crystal  symmetry  case  method  remark  result
bare Ni(111)  -  ordered monolayer of the phosphonic acid C8H19O3P (R-PO(OH)2 → RPO3* + H2, R = octyl), 4.81 molecules per nm², 1 per cell  rev-vdW-DF2  not checked against measurements  reaction energy per molecule (from the uncoated surface and the gas, negative if favourable) -1.30 eV; reaction energy per area (from the uncoated surface and the gas, negative if favourable) -6.2 eV/nm²; work function of the uncoated surface 5.38 eV
aqueous In-O scission with OH⁻ as the etching species (InF2(H2O)-OIn(OH)2(H2O) cluster for In2O3)  -  hydrolysis reaction, 3 additional explicit waters, etchant concentration 1 mol/L  ωB97M-V/SMD//B3LYP-D4  this method missed its lab check; the change with temperature is unreliable; the metal has fewer neighbors than in many solids, so may react far more easily than its film; the metal may hold too few waters; ωB97M-V's barriers on metals are below measured ones; forms with a further bridge, which can be much lower, were left out  Gibbs energy barrier at 80 °C (largest rise from the reactants or any minimum reached first) 32.1 kJ/mol; log10 of the Eyring rate per bond in s⁻¹ (80 °C, 1 mol/L of etchant) 8.1
low-cristobalite SiO2(101) (single-silanol coverage: 4.9 nm⁻²)  -  band of the C-C stretch of CH bonded to two C and Ru (the lower in wavenumber of 2 such; one mode per cell) at the reacting site before the step O-Ru(C5H5)* + H2O → O-Ru(OH)* + CpH (earlier: RuCp2 binds at O-H and loses Cp as CpH), cell area 1.6 nm²  PBEsol  -  mean length of the stretching bonds 1.440 Å
rutile SnO2  P4_2/mnm, No. 136  Ni_Sn, total spin moment of 3 μB in the -1 charge state and 2 μB in the -2 charge state  DD-r2SCAN  the spin is unsure; such values missed their lab check  vertical emission energy if radiative (electron capture at charge -1) 0.86 eV; vertical photoionization energy (electron release from charge -2) 2.43 eV; vertical emission energy if radiative (hole capture at charge -2) 1.56 eV; vertical photoionization energy (hole release from charge -1) 3.13 eV
Ga2O3 (amorphous)  -  Ga atom (bonded to 5 O at 1.82 to 2.20 Å), pristine structure from quench run 8  HSE06 on r2SCAN geometries  such values missed their lab check; a learned potential made the glass  quadrupole coupling C_Q of ⁷¹Ga -27.2 MHz
C2H5 on the (110) surface of molybdenum precovered with 1.8 CH2CHCHCH2 species per nm²  -  surface cell area 1.12 nm²  rev-vdW-DF2  the layer has a lower arrangement that the search missed  shortest bond from adsorbate C to surface Mo 2.27 Å; shortest bond from adsorbate H to surface Mo 2.08 Å; longest C-H bond length within the adsorbate 1.15 Å; C-C bond length within the adsorbate 1.52 Å
O grain-boundary diffusion in the Σ = 11 (113)[1-10] symmetric tilt GB of FCC Au  -  -  RPBE  the same calculation in r2SCAN missed its lab check  activation energy including any defect formation (along [1-10]) 0.40 eV; activation energy including any defect formation (along [33-2]) 0.51 eV; activation energy in the easiest direction minus the bulk's -0.17 eV; activation energy in the easiest direction minus the bulk's, plus the segregation energy -0.36 eV
Pt/WC(0001) (W-terminated, clean), single adatom  -  -  rev-vdW-DF2  the same calculation in r2SCAN+rVV10 missed its lab check on metal adatoms  adsorption energy from the free atom (negative if bound) -6.604 eV
amorphous In-Ga oxide (In:Ga = 1:5)  -  O atom (bonded to 3 Ga; 3.37 Å from the defect) at interstitial H (charge -1; as a hydroxyl; nearest metals Ga at 2.5 Å, In at 2.7 Å, Ga at 2.7 Å, Ga at 2.9 Å and Ga at 2.9 Å)  LAK on r2SCAN geometries  such values missed their lab check; a learned potential made the glass; metals trap two of the electrons, and in HSE06 such forms are almost never as stable as charge +1  quadrupole coupling C_Q of ¹⁷O 5.95 MHz
amorphous In-Ga-Zn oxide (In:Ga:Zn = 4:1:1)  -  Ga atom (neighbours O at 1.81, 1.85 and 1.87 Å; nearest metal Zn at 2.67 Å; 1.96 Å from the defect) with the most spin in its sphere at an O vacancy (charge +1; the missing O was bonded to 2 In, 1 Ga and 1 Zn; nearest metals Zn at 1.9 Å, Ga at 2.0 Å, In at 2.5 Å, In at 2.7 Å and Ga at 3.2 Å)  LAK on r2SCAN geometries  a learned potential made the glass; the structure isn't a minimum in HSE06; this form is never the stable one in HSE06  net s spin on the atom (in its PAW sphere) 0.065 electrons; net p spin on the atom (in its PAW sphere) 0.102 electrons; net d spin on the atom (in its PAW sphere) 0.007 electrons
wurtzite GaN  P6_3mc, No. 186  Cd_Ga-Li_i, global-minimum configuration found for each charge state  HSEsol  not checked against measurements  transition level above valence band (+1/0) 0.05 eV; pressure coefficient of the transition level's height above the valence band (+1/0) -1 meV/GPa; pressure coefficient of the transition level's depth below the conduction band (+1/0) 38 meV/GPa
NbSi2  P6_222, No. 180  vacancy-assisted Ta migration, replacing niobium, with a niobium-site vacancy as its partner  r²SCAN  -  Bader charge of Ta (in the lowest state) 0.94 e; magnetic moment of Ta (in the lowest state) 0 μB; relaxation volume (in the lowest state) -5.0 Å³; shortest Ta-Si distance (in the lowest state) 2.61 Å; shortest Ta-Nb distance (in the lowest state) 3.23 Å
clean surface of Al2O3 in the amorphous phase  -  C atom (bonded to H and 2 C; C-C 1.38 to 1.39 Å; one of 2 alike) of intact adsorbed pyridine, adsorption density 0.90 nm⁻²  HSE06 ΔSCF on r2SCAN+rVV10 geometries  not checked against measurements; one small patch, and a learned potential made the glass; a bond of the surface opens; less sure, as electrons probably drifted into a level that the hole pulls down  core-level C 1s binding-energy shift (relative to C bonded to H and 2 C in gaseous pyridine, the lower in binding energy of 2 such) 1.33 eV
cubic zinc-blende ZnO with Zr substituted on 4.17% of the cation sites and 4.17% of the cation sites left vacant for charge compensation  -  zero external stress, random alloy modelled by one Zn44Zr2O48 SQS  r²SCAN  the same calculation in HSE06 missed its lab check  calculated band gap (counting any defect levels) 1.01 eV
NbN  Fm-3m  in compression along [100], other stresses relaxed  r²SCAN  in r2SCAN the structure is unstable, or nearly so, even before it's strained  distance between the Nb-N neighbours that the load stretches most (at 10% compressive strain) 2.258 Å; distance between the Nb-N neighbours that the load stretches most (at 12% compressive strain) 2.275 Å; distance between the Nb-N neighbours that the load stretches most (at 14% compressive strain) 2.295 Å; distance between the Nb-N neighbours that the load stretches most (at 16% compressive strain) 2.313 Å; distance between the Nb-N neighbours that the load stretches most (at 18% compressive strain) 2.346 Å; distance between the Nb-N neighbours that the load stretches most (at 20% compressive strain) 2.384 Å
bare, unpassivated (10-10) AlN  -  Si atom (in Cl2HSi; bonded to H and 2 Cl, and to N of the surface) of reacted SiHCl3 (split into Cl2HSi (on Al and N) and Cl (on Al)), adsorption density 1.08 nm⁻²  r2SCAN+rVV10  other products may be lower  bond length Si-H 1.46 Å; shortest bond length Si-Cl 2.04 Å; longest bond length Si-Cl 2.24 Å; bond length Si-N (to the surface) 1.72 Å; height above the adsorbate-free surface's top heavy atom 1.9 Å
gaseous Pt(NH2)(acac)⁻  -  doublet, anion of: (acetylacetonato)(amido)platinum  ωB97X-D3(BJ)  -  zero-point energy 3.717 eV
B-doped Si3Ge (P-4m2, 1.04% of Si sites substituted, 3.8×10²⁰ cm⁻³)  -  ordered alloy, neutral dopants repeated periodically, site with 4 Si neighbors, r2SCAN lattice constants of the undoped host, site symmetry -42m, SOC neglected  r²SCAN  not checked against measurements; another form is close in energy, and other methods may prefer it  Fermi level below the valence band edge (undoped host with as many holes in jellium) 0.187 eV
diffusion of the interstitial N along the (112)[1-10] symmetric tilt grain boundary in C11b WSi2  -  -  RPBE  not checked against measurements  migration barrier (along [1-10]) 0.95 eV; migration barrier (along [11-1]) 1.07 eV; migration barrier in the easiest direction minus the bulk's 0.13 eV; migration barrier in the easiest direction minus the bulk's, plus the segregation energy -1.15 eV
Cu(100) slab, initially bare, with F surface coverage of 15.8 atoms per square nanometre  -  reaction HF(g) → F(surface) + 1/2 H2(g), 1.01 nm² surface cell  RPBE//r2SCAN+rVV10  r2SCAN+rVV10 missed its lab check; a rebuilt layer, which a real surface needn't reach  mean reaction energy (from zero up to this coverage) 0.39 eV
reaction of ZrCl4 with CH3CH2OH to form Zr(CH3CH2O)Cl3 and HCl in the gas phase  -  -  ωB97X-D3(BJ)  -  reaction entropy at 298 K and 1 bar 10.1 J/(mol K); zero-point contribution to the reaction enthalpy -10.9 kJ/mol
h-BN  P6_3/mmc, No. 194  N_B-H_i, at the measured lattice, charge 0, Cs symmetry, atom: the defect's N, with 2 N as neighbours  r²SCAN  -  bond angle N-N-N 114 degrees
monoclinic HfO2  P21/c  In on Hf's site next to Si on Hf's site, charge 0, spin 1/2, about C1 symmetry, nucleus: O with 1 Si at 1.73 Å and 1 Hf at 2.22 Å, with the most spin  HSE06  a lower, rearranged state exists  net p spin on the atom (in its PAW sphere) 0.435 electrons
gas-phase ligand exchange Ni(EtCp)2 + Al(CH3)3 → Ni(EtCp)(CH3) + Al(EtCp)(CH3)2  -  -  r2SCAN-D4//ωB97X-D3(BJ)  not checked against measurements  reaction enthalpy at 298 K 114.6 kJ/mol
near-interface W_Ga with added F in a-SiO2/a-InGaZnO4 (model 2)  -  a-InGaZnO4 side of interface 1, d = 4.0 Å  HSE06  one site in one model; includes a wider rearrangement of the stack; an unsure charge correction; not checked against measurements  binding energy (positive if bound) relative to interstitial F 7.0 Å into the amorphous InGaZnO4 (Fermi level at the VBM of amorphous InGaZnO4) 0.94 eV
In-Ga-Zn oxide (amorphous, 2:1:2 metal atomic ratio)  -  Ga atom (with a share of the trapped electrons; neighbours O at 1.92, 1.94 and 1.97 Å; nearest metal Zn at 2.41 Å; 1.82 Å from the defect) at an O vacancy holding one H (charge -1; as H on metal; the missing O was bonded to 1 In, 1 Ga and 1 Zn; nearest metals Ga at 1.8 Å, Zn at 1.9 Å, Zn at 2.5 Å, In at 2.7 Å and Ga at 3.6 Å)  r2SCAN ΔSCF  not checked against measurements; a learned potential made the glass; it may ionize in a larger cell; metals trap two of the electrons, and in HSE06 such forms are almost never as stable as charge +1; without the cell's charged background, about 0.2 eV higher per unit of positive charge  core-level Ga 2p binding-energy shift (relative to its element's mean in the defect-free film) -0.70 eV
IrSi  Pnma, No. 62  F bound to the Ir vacancy, 1 Si and 1 Ir around F, counting Ir vacancy formation relative to pure Ir, F supplied by HF with loss of H2  r²SCAN  not checked against measurements  solution energy (without zero-point energy) 2.75 eV; solution energy (with zero-point energy) 2.70 eV
initially bare anatase TiO2(001) surface at an adsorbed HCl coverage of 10.9 nm⁻²  -  removal of one surface atom as TiCl4(g), 1.28 nm² surface cell  r2SCAN+rVV10  not checked against measurements; a rebuilt layer, which a real surface needn't reach; an upper bound; the starting surface has a lower form  removal energy (at the easiest site found, with any ligands taken from the surface) 0.88 eV
amorphous In-Ga oxide (In:Ga = 1:2)  -  O atom (bonded to 2 In and 2 Ga at 1.85 to 2.62 Å), defect-free, quenched sample 3  HSE06 on r2SCAN geometries  such values missed their lab check; a learned potential made the glass  quadrupole coupling C_Q of ¹⁷O 4.83 MHz
RuTi  Pm-3m  dissolved Os, rich limits set by the pure elements or spontaneous vacancies, ignoring other compounds  r²SCAN  this method missed its lab check  equilibrium activation energy of diffusion by Ru vacancies, from its most stable site (Ru-rich) 8.08 eV; equilibrium activation energy of diffusion by Ru vacancies, from its most stable site (Ti-rich) 6.38 eV
ZrHfO4  Pc, No. 7  Al_Zr-H_i, polar orthorhombic phase, Hf and Zr in alternate (001) planes, charge +1, spin 1/2, about C1 symmetry, nucleus: Zr with 7 O at 2.04 to 2.25 Å, 2.04 Å from the atom with the most spin  PBEsol on HSE06 geometries  a lower, rearranged state exists; the isotropic part is numerically unsure by about 3 MHz; the isotropic part lacks core polarization  isotropic ⁹¹Zr hyperfine coupling a 10.7 MHz
reaction of Al(CH3O)(CH3)2 with CH3OH to form Al(CH3O)2(CH3) and CH4 in the gas phase  -  -  transition-state theory with Eckart tunneling on CCSD(T)//ωB97X-D3(BJ)  the same calculation in ωB97M-V missed its lab check on rates; overstated, as the saddle lies below the reactants  log10 of the rate constant in cm³ molecule⁻¹ s⁻¹ (100 °C, high-pressure limit) -13.3; log10 of the rate constant in cm³ molecule⁻¹ s⁻¹ (200 °C, high-pressure limit) -13.6; log10 of the rate constant in cm³ molecule⁻¹ s⁻¹ (300 °C, high-pressure limit) -13.7; log10 of the rate constant in cm³ molecule⁻¹ s⁻¹ (400 °C, high-pressure limit) -13.8